Calculated properties

When V(O) (q = 0) (2-fold site) in BaTa2O6 (barium metatantalate) (space group P4/mmm) (periodic cell with 36 atoms) is calculated with DFT-PBEsol (remark: doubtful: the moment doesn't fit the electron count, so bands are partly filled on this k-mesh), the net spin moment of the cell is 1.403 μB and the largest spin moment on one atom is 0.105 μB. We ran DFT (LDA) on Ge(Ga) (site 1 of 2) in CdGa2Se2Te2 (space group P1) (1 out of 10) (remark: doubtful: the moment doesn't fit the electron count, so bands are partly filled on this k-mesh) and found that its net spin moment of the cell is 0.862 μB and its largest spin moment on one atom is 0.091 μB. We ran r²SCAN+rVV10 on B substituting for N (next to 3 Ta and 3 V) in Ta2NbVN4 (space group P-6m2) (1 in 16) (remark: doubtful: the moment doesn't fit the electron count, so bands are partly filled on this k-mesh) and found that its net spin moment of the cell is 0.620 μB and its largest spin moment on one atom is 0.099 μB. When a neutral In vacancy (site 7 of 8) in In8P7Sb (space group R3m) (48-atom cell) is calculated with DFT-r2SCAN (remark: doubtful), the net spin moment of the cell is 0.111 μB and the largest spin moment on one atom is 0.032 μB. When V(Pd) (q = 0) (site 3 of 5) in NbFePd14 (space group P4/mmm) (periodic cell with 32 atoms) is calculated with DFT-PBEsol (remark: doubtful), the net spin moment of the cell is 8.588 μB. We ran DFT-r2SCAN on V(Tl) (q = 0) in RbTlS5 (space group Cm) (periodic cell with 28 atoms) and found that its net spin moment of the cell is 1 μB and its largest spin moment on one atom is 0.166 μB. When W(Se) (q = 0) (site 4 of 7) in W3MoSSe7 (space group Pm) (periodic cell with 24 atoms) is calculated with EV93, the net spin moment of the cell is 2.014 μB and the largest spin moment on one atom is 1.295 μB. We ran DFT-r2SCAN on Nb(Zn) in orthorhombic zinc germanium nitride (1 out of 8) (remark: doubtful: the moment doesn't fit the electron count, so bands are partly filled on this k-mesh) and found that its net spin moment of the cell is 2.037 μB and its largest spin moment on one atom is 1.394 μB. We ran DFT-PBEsol on V(Cr) (q = 0) in CsCrTe2 (space group R3m) (periodic cell with 28 atoms) (remark: doubtful: the moment doesn't fit the electron count, so bands are partly filled on this k-mesh) and found that its net spin moment of the cell is 15.44 μB and its largest spin moment on one atom is 2.968 μB. When Bi(Se) (next to 1 Mg and 3 Zn) in Mg3Cd2ZnSe6 (space group P3m1) (1 out of 24) is calculated with DFT-PBEsol (remark: doubtful: the moment doesn't fit the electron count, so bands are partly filled on this k-mesh), the net spin moment of the cell is 0.556 μB and the largest spin moment on one atom is 0.142 μB. When Se(Na) (q = 0) (site 2 of 2) in Na2BeGeSe4 (space group I-4) (periodic cell with 32 atoms) is calculated with PBEsol+SOC (remark: doubtful), the net spin moment of the cell is 0.971 μB and the largest spin moment on one atom is 0.277 μB. When Ag(Mn) in Sc2MnTiO6 (space group R3) (1 out of 4) is calculated with MS1, the net spin moment of the cell is 14 μB and the largest spin moment on one atom is 4.228 μB. When Nb(Ca) in CaF2 (calcium fluoride) (space group Fm-3m) (with 7.69% niobium) is calculated with mTASK (remark: doubtful: a missing or small moment may come from starting with too little spin, or none), the net spin moment of the cell is 1 μB and the largest spin moment on one atom is 0.819 μB. We ran PBEsol+D3(BJ) on V(In) (q = 0) (site 2 of 7) in In7GaTe2Se6 (space group Pm) (periodic cell with 32 atoms) (remark: doubtful) and found that its net spin moment of the cell is 0.319 μB and its largest spin moment on one atom is 0.049 μB. When Cl substituting for O (site 2 of 3) in NaLi2AsO4 (space group Pmn21) (1 in 16) is calculated with DFT-r2SCAN, the net spin moment of the cell is 1 μB and the largest spin moment on one atom is 0.165 μB. We ran DFT-PBEsol on Si(As) in AsOF (space group Cc) (1 out of 12) and found that its net spin moment of the cell is 1 μB. When V(Sc) (q = 0) (4-fold site) in Sc6RuCo (space group I4/mmm) (periodic cell with 32 atoms) is calculated with DFT-PBEsol (remark: doubtful), the net spin moment of the cell is 2.099 μB. When Rh(Ag) in α-silver aluminate (1 out of 7) is calculated with DFT (LDA) (remark: doubtful), the net spin moment of the cell is 0.175 μB and the largest spin moment on one atom is 0.145 μB. When a boron-on-zinc substitution in triclinic ZnN6 (space group P1, No. 1) (sublattice concentration 1/4) is calculated with DFT-PBEsol (remark: doubtful: it relaxed to a cell whose proportions differ from the given one's by over 8%), the net spin moment of the cell is 1 μB and the largest spin moment on one atom is 0.242 μB. We ran DFT-PBEsol on In(Si) in Mg2GeSiN4 (space group Pmn2_1) (1 out of 4) and found that its net spin moment of the cell is 1 μB and its largest spin moment on one atom is 0.154 μB. When Y(Zr) (site 1 of 2) in HfZr3O8 (space group C222) (1 out of 12) is calculated with HSE03, the net spin moment of the cell is 1 μB. When Sr(In) (site 2 of 2) in ε-indium monoselenide (space group P-6m2) (1 out of 16) is calculated with vdW-DF2 (remark: doubtful: the moment doesn't fit the electron count, so bands are partly filled on this k-mesh), the net spin moment of the cell is 0.804 μB and the largest spin moment on one atom is 0.116 μB. When H(i) (q = 0) in Zn5S4Te (space group I-4) (periodic cell with 30 atoms) is calculated with DFT-r2SCAN, the net spin moment of the cell is 1 μB and the largest spin moment on one atom is 0.399 μB. We ran DFT-r2SCAN on V(Li) (q = 0) in LiCrP2O7 (lithium chromium pyrophosphate) (space group P2_1) (periodic cell with 44 atoms) and found that its net spin moment of the cell is 11 μB and its largest spin moment on one atom is 2.490 μB.